3C-SiC in F-43m, cubic, point defect N<sub>C</sub>, 1 out of 27 / GGA-PBEsol (remark: doubtful) / net spin moment of the cell 0.174 μB / largest spin moment on one atom 0.002 μB
BiSbS3, Ti substituting for Bi in a sheet, 1 in 4 / DFT-LDA (remark: doubtful: the moment doesn't fit the electron count, so bands are partly filled on this k-mesh) / net spin moment of the cell 0.778 μB / largest spin moment on one atom 0.509 μB
tetragonal PbTiO<sub>3</sub>, point defect Li<sub>i</sub><sup>0</sup>, supercell size: 30 atoms / HSE (remark: doubtful) / net spin moment of the cell 0.500 μB / largest spin moment on one atom 0.101 μB
PdCd<sub>3</sub> in Pm-3m, cubic, point defect Co<sub>Pd</sub>, 1 out of 8 / r²SCAN (remark: doubtful) / net spin moment of the cell 1.749 μB / largest spin moment on one atom 1.938 μB